Computed values

Li3AuS2 [Ibam]
functional: r²SCAN shifted to the HSE06 gap
refractive index at 589 nm (along a): 2.43
refractive index at 589 nm (along b): 2.41
refractive index at 589 nm (along c): 2.46